TiS [P6₃/mmc] was studied in DFT-r2SCAN, where its density of electronic states g(E) within roughly 0.2 eV on either side of the Fermi level equals 0.614 states/eV per atom and its Fermi velocity averaged over the Fermi surface equals 2.750 10⁵ m/s.

L21 NbRu₂Al was studied in MS1, where its density of electronic states g(E) within roughly 0.2 eV on either side of the Fermi level equals 0.040 states/eV per atom.